DFT results

YRh2NiB (P4/mmm) / PET-OMat-S (machine-learned potential) / compression modulus: 169 GPa
cesium rubidium mercury telluride (CsRbHgTe) (F-43m, #216) / SevenNet-0+D3(BJ) (machine-learned potential) / compression modulus: 15 GPa
Sc-Rh-Ni compound Sc3RhNi2 (P4/mmm, #123) / MACE-MPA-0 (machine-learned potential) / compression modulus: 115 GPa
Ca2MgTe3 (P-3m1) / DFT (PBEsol) / compression modulus: 43 GPa
magnesium cadmium zinc sulfide (MgCdZn2S4) (R3m, #160) / DFT (PBEsol) / compression modulus: 67 GPa
tin bismuth telluride (Sn2Bi2Te5) (Cm, #8) / PET-OMat-S (machine-learned potential) / compression modulus: 25 GPa
In5P2Sb3 (I-4m2, #119) / PET-MAD-S 1.6 (machine-learned potential) / compression modulus: 50 GPa
CuNCO (Cmcm, #63) / rVV10 / compression modulus: 22 GPa
Ba4AsBr2Cl3 (Imm2, #44) / DFT (PBEsol) / compression modulus: 23 GPa
yttrium nickel tin silicide (Y2Ni4SnSi3) (Amm2, #38) / DFT (PBEsol) / compression modulus: 135 GPa
titanium gallium oxide (Ti2GaO) (R3m, #160) / DFT (PBEsol) / compression modulus: 168 GPa
sodium lithium arsenide (NaLi2As) (R3m, #160) / PET-OMat-S (machine-learned potential) / compression modulus: 22 GPa
zinc zirconium oxide (Zn2ZrO4) (Imma, #74) / DFT (PBEsol) / compression modulus: 155 GPa
CaAl2Si2O8 (P-3, #147) / rigid-ion Morse (force field) / compression modulus: 112 GPa; vs expt.: CaAl2Si2O8 (anorthite, P-1): bulk modulus 84.2 GPa (298 K, adiabatic, Voigt-Reuss-Hill average)
Ta-Rh-Ru compound Ta2RhRu (P4/mmm, #123) / hybrid DFT (HSE06) / compression modulus: 265 GPa
Ga2TeSe (Pm, #6) / DFT-LDA / compression modulus: 29 GPa